[transition-state theory on rev-vdW-DF2//r²SCAN+rVV10] amorphous HfO2 with 6.7 OH per nm², reaction O-H* + Hf(MeCp)2Me2 → O-Hf(MeCp)Me2* + MeCpH (Hf(MeCp)2Me2 = dimethylbis(methylcyclopentadienyl)hafnium), 1.19 nm² cell, gas at 10 Pa (remark: this method missed its lab check on sticking probabilities; a lower path may exist; crowded by its periodic images; one patch of a glass that a learned potential made; with estimated vibrations): log10 of the net rate per site in s⁻¹ at 150 °C, ignoring competing reactions = -4.4, log10 of the net rate per site in s⁻¹ at 250 °C, ignoring competing reactions = -4.1, log10 of the net rate per site in s⁻¹ at 350 °C, ignoring competing reactions = -3.8, log10 of the net rate per site in s⁻¹ at 450 °C, ignoring competing reactions = -3.6
[r²SCAN with HSE06 band edges] monoclinic Ga2O3, substitutional tungsten on the gallium site, at the 4i position with 6 O nearest neighbours at 2.00 Å on average (remark: spin-orbit coupling matters here, and is left out; less sure for a partly filled d or f shell; an unsure finite-size correction; the host's gap may be too narrow): (3+/2+) triple donor level above the valence band = 1.87 eV, (3+/2+) triple donor level below the conduction band = 2.33 eV
[HSE06 ΔSCF on r²SCAN geometries] low-density amorphous InGaZnO4 (5.53 g/cm³), Zn atom (neighbours O at 1.90, 1.94 and 2.23 Å; H at 1.60 Å; nearest metal Zn at 2.84 Å; 1.6 Å from the defect) at interstitial H (charge -1; as H on metal; nearest metals Zn at 1.6 Å, Zn at 2.0 Å, Zn at 2.6 Å, Ga at 3.1 Å and Ga at 3.2 Å) (remark: not checked against measurements; a learned potential made the glass; usually not the lowest form at this charge; without the cell's charged background, about 0.2 eV higher per unit of positive charge): core-electron binding energy shift ΔCEBE of Zn 2p from the Zn mean in the defect-free film = -0.38 eV
[r2SCAN] HfCuGa intermetallic [#194], r2SCAN-relaxed structure (remark: the lattice has imaginary phonons at 295 K in one or more functionals): ρ₀λ product along a (constant mean free path approximation) = 11.4 ×10⁻¹⁶ Ω m², resistivity–mean free path product for transport along c, constant-λ approximation = 8.98 ×10⁻¹⁶ Ω m², product of bulk resistivity and electron mean free path ρ_0λ (constant λ, conductivity averaged over directions) = 10.5 ×10⁻¹⁶ Ω m²